Simulation summary

V_O with added N near the a-Hf0.5Zr0.5O2/a-SiO2 interface, 1.2 Å deep in a-Hf0.5Zr0.5O2, measured from interface 1 by HISS (remark: one site in one model; a metastable level in HSE06; the defect moves or rebonds away from this site; includes a wider rearrangement of the stack; an unsure charge correction; the same calculation in HSE06 missed its lab check) -> ε(+4/+3) − E_VBM, a-Hf0.5Zr0.5O2 2.90 eV